Calculated properties

aqueous-phase scission of the niobium–oxygen bond in NbO(OH)2-ONbO(OH)2 (a molecular model for Nb2O5) by H3PO4 (3 further explicit waters, etchant at 1 mol/L, a path on which the metal first binds the new group) was studied in PBE0-D3(BJ)/SMD//B3LYP-D4 (remark: this method missed its lab check; includes the metal's uptake of water; the metal may hold too few waters; forms with a further bridge, which can be much lower, were left out), where its complexation free energy at 25 °C (reactant complex minus separated reactants) equals -4.0 kJ/mol, its relative Gibbs energy of TS1 (Nb-O formation, 25 °C, separated reactants taken as zero) equals 4.5 kJ/mol, its Gibbs free energy at 25 °C of intermediate Int1 (after the metal binds a new ligand other than water, before bond cleavage) referenced to the infinitely separated reactants equals -3.7 kJ/mol, its Gibbs free energy of the second intermediate (bond intact, new non-water ligand on the metal) relative to the separated reactants at 25 °C equals -44.3 kJ/mol, its Gibbs free energy of TS3 (2 H transfers) relative to the separated reactants at 25 °C equals -17.9 kJ/mol and its Gibbs free energy of the third intermediate (bond intact, new non-water ligand on the metal) relative to the separated reactants at 25 °C equals -13.8 kJ/mol. hydrolytic cleavage of the silicon–carbon bond in Si(OH)3-CH2SiH3 (a molecular model for SiC or SiCO) by liquid water (2 further explicit waters, in pure water, direct path with no adduct) was studied in ωB97M-V/SMD//B3LYP-D4 (remark: this method missed its lab check), where its complexation free energy at 25 °C (reactant complex minus separated reactants) equals 14.1 kJ/mol, its Gibbs energy of the transition state relative to the separated reactants (Si-O forms, Si-C breaks and H transfer, 25 °C) equals 191.4 kJ/mol and its free energy of the product complex with respect to the isolated reactants at 25 °C equals -69.8 kJ/mol. the aqueous cleavage of the Si-B bond of Si(OH)3-BH3⁻ (a cluster model of boron-doped silicon) by HF2⁻ (3 further explicit waters, etchant at 1 mol/L, direct path with no adduct) was studied in DLPNO-CCSD(T)/CBS//B3LYP-D4 plus ωB97M-V/SMD solvation (remark: this method missed its lab check; continuum solvation is poor at so high a charge), where its complexation free energy at 25 °C (reactant complex minus separated reactants) equals 24.3 kJ/mol, its Gibbs free energy of the first transition state (H transfer) relative to the separated reactants at 25 °C equals 110.9 kJ/mol, its Gibbs free energy of the intermediate (bond intact) relative to the separated reactants at 25 °C equals 43.4 kJ/mol, its Gibbs energy of the second transition state relative to the separated reactants (Si-F forms and Si-B breaks, 25 °C) equals 78.0 kJ/mol and its free energy of the product complex with respect to the isolated reactants at 25 °C equals -97.5 kJ/mol. the attack of two HF molecules in water that cleaves the Si–O bond of Si(OH)2F-OSi(OH)3 (a molecular model of SiO2) (3 further explicit waters, etchant at 1 mol/L, its parts already together, associative path) was studied in ωB97M-V/SMD//B3LYP-D4 (remark: this method missed its lab check), where its complexation free energy at 25 °C (reactant complex minus separated reactants) equals 21.4 kJ/mol, its Gibbs free energy difference ΔG at 25 °C of transition state 1 (Si-F formation accompanied by H transfer) with respect to the sum of the isolated reactants equals 42.4 kJ/mol, its Gibbs energy change from the separated reactants to the first intermediate (adduct) at 25 °C equals 22.7 kJ/mol, its G_rel of the 2nd TS (H transfer, 25 °C, reference: reactants at infinite separation) equals 40.5 kJ/mol, its free energy of intermediate 2 (an adduct) with respect to the isolated reactants at 25 °C equals 39.0 kJ/mol and its free energy of the product complex with respect to the isolated reactants at 25 °C equals 3.5 kJ/mol. Within ωB97M-V/C-PCM//B3LYP-D4, the aqueous cleavage of the Si-O bond of Si(CH3)3-OSi(OH)3 (a cluster model of a silylated oxide or low-k film) by NH2OH (by its O) (3 further explicit waters, etchant at 1 mol/L, direct path with no adduct) (remark: this method missed its lab check) is found to have a complexation free energy at 25 °C (reactant complex minus separated reactants) of 19.0 kJ/mol, a Gibbs energy of the transition state relative to the separated reactants (Si-O forms and Si-O breaks, 25 °C) of 145.4 kJ/mol and a free energy of the product complex with respect to the isolated reactants at 25 °C of 50.4 kJ/mol. Within PBE0-D3(BJ)/SMD//B3LYP-D4, the aqueous cleavage of the Si-H bond of Si(SiH3)(PH2)(OH)-H (a cluster model of silicon with phosphorus) by OH⁻ (3 further explicit waters, etchant at 1 mol/L, associative path) (remark: this method missed its lab check) is found to have a complexation free energy at 25 °C (reactant complex minus separated reactants) of -18.8 kJ/mol, a Gibbs free energy difference ΔG at 25 °C of transition state 1 (Si-O formation accompanied by H transfer) with respect to the sum of the isolated reactants of 40.1 kJ/mol, a Gibbs energy change from the separated reactants to the first intermediate (adduct) at 25 °C of 5.0 kJ/mol, a ΔG(isolated reactants → transition state 2) for cleavage of the Si–H bond at 25 °C of 34.8 kJ/mol, a relative free energy of the bond-cleaved second intermediate bearing a new group on its center (25 °C, sum of isolated reactants set to zero) of 16.1 kJ/mol and a Gibbs free energy of TS3 (H transfer) relative to the separated reactants at 25 °C of 13.6 kJ/mol. aqueous Si–N bond cleavage in Si(NH2)2F-NH2 (Si3N4 cluster model) by H2O with the assistance of H3PO4 (3 further explicit waters, etchant at 1 mol/L, associative path) was studied in ωB97M-V/SMD//B3LYP-D4 (remark: this method missed its lab check), where its complexation free energy at 25 °C (reactant complex minus separated reactants) equals 6.0 kJ/mol, its relative Gibbs energy of TS1 (Si-O formation, 25 °C, separated reactants taken as zero) equals 18.1 kJ/mol, its Gibbs energy change from the separated reactants to the first intermediate (adduct) at 25 °C equals -2.6 kJ/mol, its free energy of intermediate 2 (an adduct) with respect to the isolated reactants at 25 °C equals 1.4 kJ/mol, its Gibbs free energy of TS2 (2 H transfers) relative to the separated reactants at 25 °C equals 3.7 kJ/mol and its Gibbs free energy of the third intermediate (adduct) relative to the separated reactants at 25 °C equals -68.9 kJ/mol. the aqueous cleavage of the Si-O bond of Si(OH)3-OC2H5 (a cluster model of deposited SiO2) by HF2⁻ (3 further explicit waters, etchant at 1 mol/L, associative path) was studied in PBE0-D3(BJ)/SMD//B3LYP-D4 (remark: this method missed its lab check), where its complexation free energy at 25 °C (reactant complex minus separated reactants) equals 5.8 kJ/mol, its Gibbs free energy difference ΔG at 25 °C of transition state 1 (Si-F formation accompanied by H transfer) with respect to the sum of the isolated reactants equals 52.5 kJ/mol, its Gibbs energy change from the separated reactants to the first intermediate (adduct) at 25 °C equals 36.1 kJ/mol, its Gibbs free energy of TS2 (2 H transfers) relative to the separated reactants at 25 °C equals 48.3 kJ/mol, its free energy of intermediate 2 (an adduct) with respect to the isolated reactants at 25 °C equals 32.7 kJ/mol and its free energy of the product complex with respect to the isolated reactants at 25 °C equals -8.7 kJ/mol. aqueous-phase scission of the germanium–oxygen bond in GeCl3-OGeH3 (a molecular model for GeO2) by HF (3 further explicit waters, etchant at 1 mol/L, associative path) was studied in r²SCAN-D4/SMD//B3LYP-D4 (remark: this method missed its lab check), where its complexation free energy at 25 °C (reactant complex minus separated reactants) equals 34.9 kJ/mol, its G(TS1) − ΣG(isolated reactants) at 25 °C (Ge–F bond formation and 2 H transfers) equals 36.1 kJ/mol, its Gibbs energy change from the separated reactants to the first intermediate (adduct) at 25 °C equals 12.4 kJ/mol, its G_rel of the second TS (H transfer and Ge–O bond formation, 25 °C, zero at the isolated reactants) equals 32.5 kJ/mol, its free energy of intermediate 2 (an adduct) with respect to the isolated reactants at 25 °C equals 2.5 kJ/mol and its free energy of the third transition state (Ge-O bond breaking with hydrogen transfer) with respect to the isolated reactants at 25 °C equals 33.6 kJ/mol. Within ωB97M-V/C-PCM//B3LYP-D4, aqueous Si–N bond cleavage in Si(NH2)(OH)2-N(SiH3)2 (Si3N4 cluster model) by H2O with the assistance of H3PO4 (3 further explicit waters, etchant at 1 mol/L, associative path) (remark: this method missed its lab check) is found to have a complexation free energy at 25 °C (reactant complex minus separated reactants) of -4.8 kJ/mol, a relative Gibbs energy of TS1 (Si-O formation, 25 °C, separated reactants taken as zero) of 26.5 kJ/mol, a Gibbs energy change from the separated reactants to the first intermediate (adduct) at 25 °C of 13.6 kJ/mol, a free energy of intermediate 2 (an adduct) with respect to the isolated reactants at 25 °C of 6.0 kJ/mol, a Gibbs free energy of TS3 (H transfer) relative to the separated reactants at 25 °C of 10.0 kJ/mol and a Gibbs free energy of the third intermediate (adduct) relative to the separated reactants at 25 °C of -3.1 kJ/mol. OH⁻-induced rupture of the Si–Si bond in the model SiGe cluster Si(GeH3)(SiH3)(OH)-SiH3 in water (3 further explicit waters, etchant at 1 mol/L, associative path) was studied in LC-ωPBE-D3(BJ)/SMD//B3LYP-D4 (remark: this method missed its lab check), where its complexation free energy at 25 °C (reactant complex minus separated reactants) equals -10.0 kJ/mol, its relative Gibbs energy of TS1 (Si-O formation, 25 °C, separated reactants taken as zero) equals 49.5 kJ/mol, its Gibbs energy change from the separated reactants to the first intermediate (adduct) at 25 °C equals 17.3 kJ/mol, its G(TS2) − G(separated reactants) for the Si–Si bond-breaking step at 25 °C equals 52.4 kJ/mol, its relative free energy of the bond-cleaved second intermediate bearing a new group on its center (25 °C, sum of isolated reactants set to zero) equals 24.7 kJ/mol and its Gibbs free energy of TS3 (H transfer) relative to the separated reactants at 25 °C equals 22.4 kJ/mol. the aqueous cleavage of the Ge-Ge bond of GeH3-GeH3 (a cluster model of germanium) by HF (3 further explicit waters, etchant at 1 mol/L, direct path with no adduct) was studied in ωB97M-V/SMD//B3LYP-D4 (remark: this method missed its lab check), where its complexation free energy at 25 °C (reactant complex minus separated reactants) equals 27.2 kJ/mol and its relative free energy of the TS (Ge-F formation, Ge-Ge cleavage and 4 H transfers, separated reactants = 0, 25 °C) equals 156.2 kJ/mol. the aqueous cleavage of the Sn-O bond of Sn(OH)3-OIn(OH)2(H2O) (a cluster model of an oxide of In, Ga, Zn or Sn, such as IGZO or ITO) by HF with H3O⁺ (3 further explicit waters, etchant at 1 mol/L, its parts already together, a path on which the metal first binds the new group) was studied in LC-ωPBE-D3(BJ)/SMD//B3LYP-D4 (remark: this method missed its lab check; includes the metal's uptake of water; the metal may hold too few waters; forms with a further bridge, which can be much lower, were left out), where its complexation free energy at 25 °C (reactant complex minus separated reactants) equals -143.2 kJ/mol, its relative Gibbs energy of TS1 (Sn-F formation, 25 °C, separated reactants taken as zero) equals -119.1 kJ/mol, its relative free energy of the pre-cleavage intermediate carrying a new non-aqua ligand on the metal (25 °C, sum of isolated reactants set to zero) equals -177.1 kJ/mol, its ΔG(isolated reactants → transition state 2) for cleavage of the Sn–O bond at 25 °C equals -121.5 kJ/mol and its free energy of the product complex with respect to the isolated reactants at 25 °C equals -130.5 kJ/mol. Within r²SCAN-D4/SMD//B3LYP-D4, the aqueous cleavage of the Si-Cl bond of Si(SiH3)3-Cl (a cluster model of silicon after a halogen's etch) by water (helped by NH4⁺) (3 further explicit waters, etchant at 1 mol/L, direct path with no adduct) (remark: this method missed its lab check) is found to have a complexation free energy at 25 °C (reactant complex minus separated reactants) of 30.8 kJ/mol, a Gibbs free energy of the transition state (Si–O formation, Si–Cl cleavage and H transfer) relative to the separated reactants at 25 °C of 43.9 kJ/mol and a free energy of the product complex with respect to the isolated reactants at 25 °C of 7.2 kJ/mol. Within PBE0-D3(BJ)/SMD//B3LYP-D4, the aqueous cleavage of the Si-O bond of Si(CH3)(OH)2-OSiH3 (a cluster model of a low-k organosilicate) by F⁻ (3 further explicit waters, etchant at 1 mol/L, associative path) (remark: this method missed its lab check) is found to have a complexation free energy at 25 °C (reactant complex minus separated reactants) of 14.2 kJ/mol, a relative Gibbs energy of TS1 (Si-F formation, 25 °C, separated reactants taken as zero) of 65.1 kJ/mol, a Gibbs free energy of the intermediate (adduct) relative to the separated reactants at 25 °C of 47.4 kJ/mol, a ΔG(isolated reactants → transition state 2) for cleavage of the Si–O bond at 25 °C of 66.6 kJ/mol and a free energy of the product complex with respect to the isolated reactants at 25 °C of 26.9 kJ/mol. Within ωB97M-V/C-PCM//B3LYP-D4, Ge–Ge bond cleavage by water in the Ge cluster model Ge(GeH3)3-GeH3 in the aqueous phase (3 further explicit waters, in pure water, direct path with no adduct) (remark: this method missed its lab check) is found to have a complexation free energy at 25 °C (reactant complex minus separated reactants) of 35.7 kJ/mol, a Gibbs energy of the first intermediate relative to the separated reactants (with the bond broken and a new group on the center, 25 °C) of 189.0 kJ/mol, a relative free energy of the bond-cleaved second intermediate bearing a new group on its center (25 °C, sum of isolated reactants set to zero) of 183.6 kJ/mol and a free energy of the product complex with respect to the isolated reactants at 25 °C of 60.7 kJ/mol. Ge–Si bond cleavage by aqueous OH⁻ in Ge(OSiH3)(SiH3)2-SiH3 (a cluster model of SiGe beneath its native oxide) (3 further explicit waters, etchant at 1 mol/L, associative path) was studied in r²SCAN-D4/SMD//B3LYP-D4 (remark: this method missed its lab check), where its complexation free energy at 25 °C (reactant complex minus separated reactants) equals 30.3 kJ/mol, its Gibbs energy change from the separated reactants to the first intermediate (adduct) at 25 °C equals 16.2 kJ/mol, its relative free energy of the bond-cleaved second intermediate bearing a new group on its center (25 °C, sum of isolated reactants set to zero) equals 88.2 kJ/mol, its Gibbs free energy of TS3 (H transfer) relative to the separated reactants at 25 °C equals 77.9 kJ/mol and its free energy of the product complex with respect to the isolated reactants at 25 °C equals -5.6 kJ/mol. the aqueous cleavage of the Si-O bond of Si(CH3)2(OSi(CH3)3)-OSi(CH3)3 by OH⁻ (3 further explicit waters, etchant at 1 mol/L, associative path) was studied in r²SCAN-D4/SMD//B3LYP-D4 (remark: this method missed its lab check), where its complexation free energy at 25 °C (reactant complex minus separated reactants) equals 26.6 kJ/mol, its Gibbs free energy of the intermediate (adduct) relative to the separated reactants at 25 °C equals 84.7 kJ/mol, its ΔG(isolated reactants → transition state 2) for cleavage of the Si–O bond at 25 °C equals 90.4 kJ/mol and its free energy of the product complex with respect to the isolated reactants at 25 °C equals 7.8 kJ/mol. the aqueous oxidation of the Ge-H bond of GeH(GeH3)2-H (a cluster model of germanium) by H2O2 with NH3 (3 further explicit waters, etchant at 1 mol/L, its parts already together, one-step oxidation) was studied in ωB97M-V/SMD//B3LYP-D4 (remark: this method missed its lab check), where its complexation free energy at 25 °C (reactant complex minus separated reactants) equals 23.3 kJ/mol and its free energy of the product complex with respect to the isolated reactants at 25 °C equals -333.4 kJ/mol. Within ωB97M-V/SMD//B3LYP-D4, the aqueous cleavage of the Si-Si bond of SiH(OSiH3)2-SiH3 (a cluster model of silicon's native oxide) by water (3 further explicit waters, in pure water, associative path) (remark: this method missed its lab check) is found to have a complexation free energy at 25 °C (reactant complex minus separated reactants) of 27.6 kJ/mol, a G(TS1) − ΣG(isolated reactants) at 25 °C (Si–O bond formation and 2 H transfers) of 82.2 kJ/mol, a Gibbs energy change from the separated reactants to the first intermediate (adduct) at 25 °C of 74.8 kJ/mol, a G(TS2) − G(separated reactants) for the Si–Si bond-breaking step at 25 °C of 99.5 kJ/mol, a relative free energy of the bond-cleaved second intermediate bearing a new group on its center (25 °C, sum of isolated reactants set to zero) of 65.7 kJ/mol and a free energy of the product complex with respect to the isolated reactants at 25 °C of -107.2 kJ/mol. the aqueous cleavage of the Si-O bond of Si(OH)3-OGa(OH)2(H2O) (a cluster model of a silicate of Ga) by water (helped by H3PO4) (3 further explicit waters, etchant at 1 mol/L, associative path) was studied in ωB97M-V/SMD//B3LYP-D4 (remark: this method missed its lab check; includes the metal's uptake of water; the metal may hold too few waters; forms with a further bridge, which can be much lower, were left out), where its complexation free energy at 25 °C (reactant complex minus separated reactants) equals -19.3 kJ/mol, its Gibbs energy change from the separated reactants to the first intermediate (adduct) at 25 °C equals 45.2 kJ/mol, its Gibbs free energy of TS2 (2 H transfers) relative to the separated reactants at 25 °C equals 51.3 kJ/mol, its free energy of intermediate 2 (an adduct) with respect to the isolated reactants at 25 °C equals 45.2 kJ/mol, its Gibbs free energy of TS3 (2 H transfers) relative to the separated reactants at 25 °C equals 51.0 kJ/mol and its Gibbs free energy of the third intermediate (adduct) relative to the separated reactants at 25 °C equals 49.4 kJ/mol. Within r²SCAN-D4/SMD//B3LYP-D4, the aqueous cleavage of the Ge-F bond of Ge(OH)3-F by H2O2 (keeping its O-O bond) (3 further explicit waters, etchant at 1 mol/L, associative path) (remark: this method missed its lab check) is found to have a complexation free energy at 25 °C (reactant complex minus separated reactants) of 10.1 kJ/mol, a relative Gibbs energy of TS1 (Ge-O formation, 25 °C, separated reactants taken as zero) of 25.1 kJ/mol, a Gibbs energy change from the separated reactants to the first intermediate (adduct) at 25 °C of 11.9 kJ/mol, a free energy of intermediate 2 (an adduct) with respect to the isolated reactants at 25 °C of 9.9 kJ/mol, a ΔG of TS3 vs. separated reactants (Ge-F bond breaking, 2 H transfers, 25 °C) of 37.9 kJ/mol and a free energy of the product complex with respect to the isolated reactants at 25 °C of 23.7 kJ/mol. Within LC-ωPBE-D3(BJ)/SMD//B3LYP-D4, the aqueous-phase peracetic acid oxidation of the Ge-Si bond in a Ge(GeH3)(SiH3)(OH)-SiH3 cluster representing SiGe (3 further explicit waters, etchant at 1 mol/L, multistep oxidation) (remark: this method missed its lab check) is found to have a complexation free energy at 25 °C (reactant complex minus separated reactants) of 9.6 kJ/mol, a relative Gibbs energy of TS1 (Si-O formation, 25 °C, separated reactants taken as zero) of 84.9 kJ/mol, a free energy at 25 °C of the 1st intermediate, before bond scission, taking the separated reactants as zero of 74.0 kJ/mol, a Gibbs energy of the second intermediate relative to the separated reactants (with the bond whole, 25 °C) of 63.3 kJ/mol, a Gibbs energy of the third transition state relative to the separated reactants (Ge-O forms, Ge-Si breaks and O-O breaks, 25 °C) of 89.3 kJ/mol and a free energy of the product complex with respect to the isolated reactants at 25 °C of -428.4 kJ/mol. the combined attack of HF and H3O⁺ on a Ge(SiH3)(OH)2-SiH3 cluster representing SiGe with Ge–Si bond rupture in aqueous medium (3 further explicit waters, etchant at 1 mol/L, its parts already together, associative path) was studied in ωB97M-V/SMD//B3LYP-D4 (remark: this method missed its lab check), where its complexation free energy at 25 °C (reactant complex minus separated reactants) equals 9.2 kJ/mol, its Gibbs free energy difference ΔG at 25 °C of transition state 1 (Ge-F formation accompanied by H transfer) with respect to the sum of the isolated reactants equals 11.6 kJ/mol, its Gibbs energy change from the separated reactants to the first intermediate (adduct) at 25 °C equals -2.9 kJ/mol, its relative free energy of the bond-cleaved second intermediate bearing a new group on its center (25 °C, sum of isolated reactants set to zero) equals 159.0 kJ/mol and its free energy of the product complex with respect to the isolated reactants at 25 °C equals -31.1 kJ/mol. Within PBE0-D3(BJ)/SMD//B3LYP-D4, aqueous-phase scission of the germanium–oxygen bond in GeCl2(OH)-OGeH3 (a molecular model for GeO2) by HF (3 further explicit waters, etchant at 1 mol/L, associative path) (remark: this method missed its lab check) is found to have a complexation free energy at 25 °C (reactant complex minus separated reactants) of 14.7 kJ/mol, a G(TS1) − ΣG(isolated reactants) at 25 °C (Ge–F bond formation and 2 H transfers) of 35.1 kJ/mol, a Gibbs energy change from the separated reactants to the first intermediate (adduct) at 25 °C of 19.0 kJ/mol, a G_rel of the 2nd TS (H transfer, 25 °C, reference: reactants at infinite separation) of 22.3 kJ/mol, a free energy of intermediate 2 (an adduct) with respect to the isolated reactants at 25 °C of 24.2 kJ/mol and a free energy of the product complex with respect to the isolated reactants at 25 °C of 18.4 kJ/mol. Within LC-ωPBE-D3(BJ)/SMD//B3LYP-D4, the aqueous reaction in which the HO2⁻ anion oxidizes the germanium–silicon bond of the SiGe model cluster GeHF2-SiH3 (3 further explicit waters, etchant at 1 mol/L, multistep oxidation) (remark: this method missed its lab check) is found to have a complexation free energy at 25 °C (reactant complex minus separated reactants) of 16.3 kJ/mol, a Gibbs energy change from the separated reactants to the first intermediate (adduct) at 25 °C of -23.4 kJ/mol, a Gibbs energy of the second transition state relative to the separated reactants (Si-O forms, Ge-Si breaks and Ge-O breaks, 25 °C) of 35.2 kJ/mol, a ΔG(separated reactants → intermediate 2) at 25 °C (bond cleavage with no replacement) of -26.7 kJ/mol, a Gibbs energy of the third transition state relative to the separated reactants (Ge-O forms and O-O breaks, 25 °C) of 34.0 kJ/mol and a free energy of the product complex with respect to the isolated reactants at 25 °C of -500.6 kJ/mol. Within ωB97M-V/SMD//B3LYP-D4, the aqueous cleavage of the Si-O bond of Si(CH3)2-O in the ring Si(CH3)2O(SiH2O)2 (a cluster model of a low-k organosilicate) by water (helped by H3PO4) (3 further explicit waters, etchant at 1 mol/L, direct path with no adduct) (remark: this method missed its lab check) is found to have a complexation free energy at 25 °C (reactant complex minus separated reactants) of 23.3 kJ/mol, a Gibbs energy at 25 °C of the activated complex (forming Si···O, breaking Si···O, transfer of 2 H) minus that of the isolated reactants of 93.2 kJ/mol and a free energy of the product complex with respect to the isolated reactants at 25 °C of 22.7 kJ/mol. the aqueous oxidation of the Ge-H bond of GeH(GeH3)2-H (a cluster model of germanium) by H2SO5 (3 further explicit waters, etchant at 1 mol/L, its parts already together, one-step oxidation) was studied in LC-ωPBE-D3(BJ)/SMD//B3LYP-D4 (remark: this method missed its lab check), where its complexation free energy at 25 °C (reactant complex minus separated reactants) equals 21.9 kJ/mol, its Gibbs free energy of the transition state (Ge–O and H–O formation, Ge–H and O–O cleavage) relative to the separated reactants at 25 °C equals 135.6 kJ/mol and its free energy of the product complex with respect to the isolated reactants at 25 °C equals -375.4 kJ/mol. Si–Si bond cleavage in the silicon cluster model Si(OH)3-SiH3 by aqueous HO2⁻ with the O–O bond left intact (3 further explicit waters, etchant at 1 mol/L, associative path) was studied in ωB97M-V/C-PCM//B3LYP-D4 (remark: this method missed its lab check), where its complexation free energy at 25 °C (reactant complex minus separated reactants) equals -21.9 kJ/mol, its relative Gibbs energy of TS1 (Si-O formation, 25 °C, separated reactants taken as zero) equals 9.3 kJ/mol, its Gibbs energy change from the separated reactants to the first intermediate (adduct) at 25 °C equals -9.3 kJ/mol, its G(TS2) − G(separated reactants) for the Si–Si bond-breaking step at 25 °C equals 14.0 kJ/mol, its relative free energy of the bond-cleaved second intermediate bearing a new group on its center (25 °C, sum of isolated reactants set to zero) equals -17.0 kJ/mol and its Gibbs free energy of TS3 (H transfer) relative to the separated reactants at 25 °C equals -10.7 kJ/mol. the aqueous cleavage of the Si-C bond of Si(OH)3-CH2OH (a cluster model of a low-k film, as made or after a plasma) by HF2⁻ (3 further explicit waters, etchant at 1 mol/L, associative path) was studied in DLPNO-CCSD(T)/CBS//B3LYP-D4 plus ωB97M-V/SMD solvation (remark: this method missed its lab check), where its complexation free energy at 25 °C (reactant complex minus separated reactants) equals 27.6 kJ/mol, its relative Gibbs energy of TS1 (Si-F formation, 25 °C, separated reactants taken as zero) equals 52.3 kJ/mol, its Gibbs free energy of the intermediate (adduct) relative to the separated reactants at 25 °C equals 22.3 kJ/mol, its ΔG(isolated reactants → transition state 2) for Si–C cleavage accompanied by H transfer at 25 °C equals 135.9 kJ/mol and its free energy of the product complex with respect to the isolated reactants at 25 °C equals -114.3 kJ/mol. Within LC-ωPBE-D3(BJ)/SMD//B3LYP-D4, the aqueous cleavage of the Si-N bond of Si(NH2)3-N(CH3)SiH3 (a cluster model of SiCN) by water (helped by H3PO4) (3 further explicit waters, etchant at 1 mol/L, associative path) (remark: this method missed its lab check) is found to have a complexation free energy at 25 °C (reactant complex minus separated reactants) of -29.1 kJ/mol, a Gibbs energy change from the separated reactants to the first intermediate (adduct) at 25 °C of -38.4 kJ/mol, a Gibbs free energy of TS2 (2 H transfers) relative to the separated reactants at 25 °C of -28.5 kJ/mol, a free energy of intermediate 2 (an adduct) with respect to the isolated reactants at 25 °C of -77.3 kJ/mol, a Gibbs free energy of TS3 (2 H transfers) relative to the separated reactants at 25 °C of -41.6 kJ/mol and a Gibbs free energy of the third intermediate (adduct) relative to the separated reactants at 25 °C of -47.0 kJ/mol. Within PBE0-D3(BJ)/SMD//B3LYP-D4, the cleavage of the V–O bond by aqueous HF2⁻ in the VO(OH)2-OVO(OH)2 cluster model of V2O5 (3 further explicit waters, etchant at 1 mol/L, a path on which the metal first binds the new group) (remark: this method missed its lab check; includes the metal's uptake of water; the metal may hold too few waters; forms with a further bridge, which can be much lower, were left out) is found to have a complexation free energy at 25 °C (reactant complex minus separated reactants) of 2.1 kJ/mol, a Gibbs free energy difference ΔG at 25 °C of transition state 1 (V-F formation accompanied by H transfer) with respect to the sum of the isolated reactants of 33.7 kJ/mol, a Gibbs free energy at 25 °C of intermediate Int1 (after the metal binds a new ligand other than water, before bond cleavage) referenced to the infinitely separated reactants of -19.9 kJ/mol, a G_rel of the second TS (H transfer and V–F bond formation, 25 °C, zero at the isolated reactants) of 10.0 kJ/mol, a Gibbs free energy of the second intermediate (bond intact, new non-water ligand on the metal) relative to the separated reactants at 25 °C of 6.0 kJ/mol and a ΔG(separated reactants → V-O cleavage TS3) at 25 °C of 14.5 kJ/mol.